{"formula": "Ni3Sb2", "sg": "No. 72", "xc": "r2SCAN", "Re ε_r at 633 nm wavelength": -4.3, "imaginary part of the dielectric constant at a wavelength of 633 nm": 22}
{"formula": "Al2TiZr", "sg": "No. 123", "xc": "r2SCAN", "Re ε_r at 633 nm wavelength": 0.94, "imaginary part of the dielectric constant at a wavelength of 633 nm": 17}
{"formula": "Sc5NS4", "sg": "No. 87", "xc": "r2SCAN", "Re ε_r at 633 nm wavelength": -3.0, "imaginary part of the dielectric constant at a wavelength of 633 nm": 3.6}
{"formula": "Pd6YP4", "sg": "No. 187", "xc": "r2SCAN", "Re ε_r at 633 nm wavelength": -1.5, "imaginary part of the dielectric constant at a wavelength of 633 nm": 13}
{"formula": "Ag3Cu2Pd4", "sg": "No. 12", "xc": "r2SCAN", "Re ε_r at 633 nm wavelength": -7.8, "imaginary part of the dielectric constant at a wavelength of 633 nm": 16}
{"formula": "Pt4MgLa2Si3", "sg": "No. 115", "xc": "r2SCAN", "Re ε_r at 633 nm wavelength": -1.6, "imaginary part of the dielectric constant at a wavelength of 633 nm": 12}
{"formula": "Sr5Ag2Au", "sg": "I4/mcm", "xc": "r2SCAN", "Re ε_r at 633 nm wavelength": -9.4, "imaginary part of the dielectric constant at a wavelength of 633 nm": 8.2}
{"formula": "Sn2InPd4Ca", "sg": "No. 166", "xc": "r2SCAN", "Re ε_r at 633 nm wavelength": -4.0, "imaginary part of the dielectric constant at a wavelength of 633 nm": 10}
{"formula": "RuPd3As2", "sg": "Ibam", "xc": "r2SCAN", "Re ε_r at 633 nm wavelength": 1.0, "imaginary part of the dielectric constant at a wavelength of 633 nm": 23}
{"formula": "ZnRu3V2", "sg": "No. 123", "xc": "r2SCAN", "Re ε_r at 633 nm wavelength": 18, "imaginary part of the dielectric constant at a wavelength of 633 nm": 56}
{"formula": "IrAgBa2O6", "sg": "No. 225", "xc": "r2SCAN", "Re ε_r at 633 nm wavelength": 5.2, "imaginary part of the dielectric constant at a wavelength of 633 nm": 3.9}
{"formula": "Zr2SbSe2", "sg": "R-3m", "xc": "r2SCAN+rVV10", "Re ε_r at 633 nm wavelength": 7.3, "imaginary part of the dielectric constant at a wavelength of 633 nm": 9.7}
{"formula": "YAuGa3", "sg": "I-4m2", "xc": "r2SCAN", "Re ε_r at 633 nm wavelength": 2.6, "imaginary part of the dielectric constant at a wavelength of 633 nm": 22}
{"formula": "Au3AgSc", "sg": "No. 8", "xc": "r2SCAN", "Re ε_r at 633 nm wavelength": -2.1, "imaginary part of the dielectric constant at a wavelength of 633 nm": 23}
{"formula": "KMg4Mn6O15", "sg": "Im-3m", "xc": "r2SCAN+U", "Re ε_r at 633 nm wavelength": 2.7, "imaginary part of the dielectric constant at a wavelength of 633 nm": 0.76}
{"formula": "NbTa2In2Se6", "sg": "No. 155", "xc": "r2SCAN", "Re ε_r at 633 nm wavelength": 9.8, "imaginary part of the dielectric constant at a wavelength of 633 nm": 6.2}
{"formula": "AlLi2K3F9", "sg": "No. 164", "xc": "r2SCAN", "Re ε_r at 633 nm wavelength": 1.3, "imaginary part of the dielectric constant at a wavelength of 633 nm": 0.04}
{"formula": "Al5Pd4Nb", "sg": "No. 123", "xc": "r2SCAN", "Re ε_r at 633 nm wavelength": -8.0, "imaginary part of the dielectric constant at a wavelength of 633 nm": 13}
{"formula": "In4PdRh3", "sg": "No. 166", "xc": "r2SCAN", "Re ε_r at 633 nm wavelength": -2.2, "imaginary part of the dielectric constant at a wavelength of 633 nm": 12}
{"formula": "K3ScZr2S6", "sg": "C2/m", "xc": "r2SCAN", "Re ε_r at 633 nm wavelength": 4.3, "imaginary part of the dielectric constant at a wavelength of 633 nm": 0.53}
{"formula": "Al2Pd8Ti", "sg": "No. 71", "xc": "r2SCAN", "Re ε_r at 633 nm wavelength": -2.2, "imaginary part of the dielectric constant at a wavelength of 633 nm": 31}
{"formula": "Zn3Al", "sg": "P4/mmm", "xc": "r2SCAN", "Re ε_r at 633 nm wavelength": -25, "imaginary part of the dielectric constant at a wavelength of 633 nm": 11}
{"formula": "VPdK2Se4", "sg": "No. 70", "xc": "r2SCAN+rVV10", "Re ε_r at 633 nm wavelength": 6.5, "imaginary part of the dielectric constant at a wavelength of 633 nm": 6.6}
{"formula": "Al3AgLa2", "sg": "No. 8", "xc": "r2SCAN", "Re ε_r at 633 nm wavelength": 1.2, "imaginary part of the dielectric constant at a wavelength of 633 nm": 23}
{"formula": "Sn2Sc2Eu2O", "sg": "No. 139", "xc": "r2SCAN", "Re ε_r at 633 nm wavelength": 4.4, "imaginary part of the dielectric constant at a wavelength of 633 nm": 13}
{"formula": "In8GaSn6", "sg": "R-3", "xc": "r2SCAN", "Re ε_r at 633 nm wavelength": -37, "imaginary part of the dielectric constant at a wavelength of 633 nm": 30}
{"formula": "Ag4PtPd5", "sg": "No. 123", "xc": "r2SCAN", "Re ε_r at 633 nm wavelength": -9.5, "imaginary part of the dielectric constant at a wavelength of 633 nm": 16}
{"formula": "AuSb3S", "sg": "No. 11", "xc": "r2SCAN+rVV10", "Re ε_r at 633 nm wavelength": -11, "imaginary part of the dielectric constant at a wavelength of 633 nm": 37}
{"formula": "MoY3B7", "sg": "No. 63", "xc": "r2SCAN", "Re ε_r at 633 nm wavelength": 9.1, "imaginary part of the dielectric constant at a wavelength of 633 nm": 14}
{"formula": "TiV2Mo5", "sg": "I4/mmm", "xc": "r2SCAN", "Re ε_r at 633 nm wavelength": -3.4, "imaginary part of the dielectric constant at a wavelength of 633 nm": 29}
{"formula": "Sn2Pt9Sb", "sg": "No. 123", "xc": "r2SCAN", "Re ε_r at 633 nm wavelength": 26, "imaginary part of the dielectric constant at a wavelength of 633 nm": 38}
{"formula": "Cu3Rh2Sr2", "sg": "No. 12", "xc": "r2SCAN", "Re ε_r at 633 nm wavelength": -4.1, "imaginary part of the dielectric constant at a wavelength of 633 nm": 14}